compound, symmetry, case, theory, result
SnTeS4, C2/m, "two-dimensional crystal, 1L", HSE12, calculated bandgap energy 1.62 eV
orthorhombic SiS2, -, -, DFT (LDA), calculated widest DOS gap near the Fermi level E_F 2.566 eV; calculated HOMO-LUMO gap 2.566 eV
MgBiS2Br, -, "(100) film, about 13 Å thick (on the ordered crystal's own axes)", MS-PBEl, ionisation energy 5.24 eV
Pt2SnGeSe2, P21, -, DFT-r2SCAN, average volume per atom 19.8 Å3/atom
Ti4AlSb, -, "(110) thin film, ≈10-Å-thick layer, indices in the ordered crystal's lattice basis", DFT-r2SCAN, DOS near E_F (about ±0.2 eV) 1.175 states/eV per atom
Ti3Rh4Au, R-3m, "point defect Au_{Rh}[0] (11-fold site), 32-atom cell, chemical potentials of the pure elements", DFT-r2SCAN, energy of formation 1.38 eV
(110)-oriented BaCa surface, P4/nmm, film 9.9 angstroms in thickness, DFT-PBEsol, E_surf 0.43 J m-2
DyTiGe, -, "(001) film, about 8 Å thick, with Sc for the outermost Dy", DFT-HSE06, DOS near E_F (about ±0.2 eV) 0.237 states/eV per atom; spin polarisation near the Fermi level 60.68 %; maximum spin magnetic moment on a single atom 0.784 μB
BiSb3S3Te3, Pm, -, HSE06+D3, calculated bandgap energy 0.44 eV
Zr6MnIn2, P-62m, "point defect Mn_{In}[0], simulation box of 27 atoms", DFT-r2SCAN, mean outward displacement of first-shell atoms from the defect site -0.141 Å; largest atomic shift in the host crystal 0.377 Å
K2NbCl6, P-3m1, -, DFT (LDA), DOS near E_F (about ±0.2 eV) 1.029 states/eV per atom
(001)-oriented CoNi2Sn4 surface, C2/m, film 10.0 angstroms in thickness, DFT-HSE06, calculated bandgap energy 0.00 eV